{"formula": "aqueous [Cu(C2H4NO2)(OH)]⁻", "case": "linear, singlet, ligand bound by 1 amine N; ligand, in any protonation state: glycinate", "xc": "B3LYP-D4/C-PCM with no outer waters", "copper–amine nitrogen bond length [angstrom]": 1.943, "bond distance between copper and the hydroxyl oxygen [angstrom]": 1.859}
{"formula": "[Cu(CH5N)(H2O)5]²⁺ complex in water", "case": "octahedral, doublet, ligand bound by 1 amine N; ligand, in any protonation state: methylamine", "xc": "B3LYP-D4/C-PCM with no outer waters", "copper–amine nitrogen bond length [angstrom]": 1.985, "shortest copper–water bond length [angstrom]": 2.030, "longest Cu–OH2 bond length [angstrom]": 2.311}